When LiMn2Al in F-43m is calculated with r²SCAN, the density is 4.26 g/cm³, the energy above competing phases is 3 meV/atom, the cohesive energy is 3.08 eV/atom and the states at Fermi level is 0.40 per eV per atom.

When cubic FeWSi in F-43m is calculated with GGA-PBEsol, the density is 10.71 g/cm³, the energy above competing phases is 71 meV/atom and the states at Fermi level is 0.02 per eV per atom.

When tetragonal Ni3Co3Mo in P4mm is calculated with r²SCAN, the density is 9.46 g/cm³, the energy above competing phases is 30 meV/atom, the cohesive energy is 4.83 eV/atom and the states at Fermi level is 0.71 per eV per atom.

When orthorhombic MgCu2Y2S5 in Cmcm is calculated with r²SCAN+rVV10, the density is 3.98 g/cm³, the energy above competing phases is 45 meV/atom and the cohesive energy is 5.01 eV/atom.

We ran r²SCAN on monoclinic InScBa3N4 in P2_1/c and found that its density is 5.77 g/cm³, its energy above competing phases is 175 meV/atom and its cohesive energy is 4.34 eV/atom.

When rhombohedral Os2Tc2Ti3Sb2 in R-3m is calculated with r²SCAN, the density is 10.45 g/cm³, the cohesive energy is 5.71 eV/atom and the states at Fermi level is 0.529 per eV per atom.

We ran r²SCAN on tetragonal SnAl2Mn in P4/nmm and found that its density is 5.46 g/cm³, its energy above competing phases is 68 meV/atom, its cohesive energy is 3.55 eV/atom and its states at Fermi level is 0.39 per eV per atom.

When ZrNbSi2 in P-1 is calculated with r²SCAN, the density is 6.00 g/cm³, the energy above competing phases is 82 meV/atom, the cohesive energy is 6.15 eV/atom and the states at Fermi level is 0.42 per eV per atom.

When tetragonal AgIr2Cr in P4/mmm is calculated with r²SCAN, the density is 15.49 g/cm³, the energy above competing phases is 43 meV/atom, the cohesive energy is 5.30 eV/atom and the states at Fermi level is 0.62 per eV per atom.

We ran r²SCAN on tetragonal IrFe4 in I4/mmm and found that its density is 11.05 g/cm³, its energy above competing phases is 20 meV/atom, its cohesive energy is 5.28 eV/atom and its states at Fermi level is 0.41 per eV per atom.

We ran r²SCAN+rVV10 on monoclinic AlMgCuTe3 in Cc and found that its density is 4.73 g/cm³ and its energy above competing phases is 29 meV/atom.

We ran r²SCAN+rVV10 on monoclinic ZnNi2MoP3 in P2_1/m and found that its density is 6.44 g/cm³, its energy above competing phases is 35 meV/atom, its cohesive energy is 4.51 eV/atom and its states at Fermi level is 0.21 per eV per atom.

We ran r²SCAN+rVV10 on orthorhombic SnGaSbSe5 in Pnma and found that its density is 5.49 g/cm³, its energy above competing phases is 17 meV/atom and its cohesive energy is 3.31 eV/atom.

We ran r²SCAN on Ti4Fe3Pd4Sn4 in P-43m and found that its density is 8.44 g/cm³, its energy above competing phases is 101 meV/atom, its cohesive energy is 4.55 eV/atom and its states at Fermi level is 0.51 per eV per atom.

We ran r²SCAN+rVV10 on monoclinic Ag4Se in P2_1 and found that its density is 9.04 g/cm³, its energy above competing phases is 19 meV/atom, its cohesive energy is 3.13 eV/atom and its states at Fermi level is 0.14 per eV per atom.

When tetragonal NbGe2 in I4/mmm (treated as non-magnetic) is calculated with r²SCAN, the density is 8.11 g/cm³, the cohesive energy is 4.97 eV/atom and the states at Fermi level is 0.288 per eV per atom. Measurements on NbGe2 (CrSi2 type, P6222) find a density of 8.2 g/cm³ (x-ray density).

We ran r²SCAN on tetragonal Cu2MnBaGe in P4/nmm and found that its density is 6.42 g/cm³, its energy above competing phases is 108 meV/atom, its cohesive energy is 3.60 eV/atom and its states at Fermi level is 0.26 per eV per atom.

We ran r²SCAN+rVV10 on trigonal Te and found that its density is 6.19 g/cm³, its energy above competing phases is -2 meV/atom and its cohesive energy is 2.51 eV/atom. When it is measured, the density is 6.24 g/cm³ (hexagonal-rhombohedral, 293 K) and the cohesive energy is 199 kJ/mol (standard atomisation enthalpy).

When orthorhombic CoNiCa2N2 in Pmmm is calculated with r²SCAN, the density is 4.23 g/cm³ and the cohesive energy is 4.59 eV/atom.

We ran r²SCAN on YbFeSiO5 in P-1 and found that its density is 6.34 g/cm³, its cohesive energy is 5.95 eV/atom and its states at Fermi level is 0.535 per eV per atom.

When orthorhombic HfLi4F8 in Pnma is calculated with r²SCAN, the density is 4.67 g/cm³, the energy above competing phases is -5 meV/atom and the cohesive energy is 5.07 eV/atom.

We ran r²SCAN on Mn2Ir3Al3 in P4/mmm and found that its density is 11.57 g/cm³, its energy above competing phases is 19 meV/atom, its cohesive energy is 5.60 eV/atom and its states at Fermi level is 0.26 per eV per atom.

We ran r²SCAN+D4 on hexagonal Hf2SBr2 in P6_3/mmc and found that its density is 8.49 g/cm³, its energy above competing phases is 19 meV/atom and its states at Fermi level is 0.04 per eV per atom.

When Zn2Mn2Nb2O9 in P-3c1 is calculated with r²SCAN+U, the density is 5.54 g/cm³ and the energy above competing phases is 21 meV/atom.